First-principles data

compound & symmetry & functional & result \\
\hline
K2Au2ZrTe4 & C222 & hybrid DFT (HSE06) & calculated energy gap 1.72 eV \\
Bi2OS2 & C2/m & r2SCAN+D3(BJ) & heat of formation -0.77 eV atom⁻¹ \\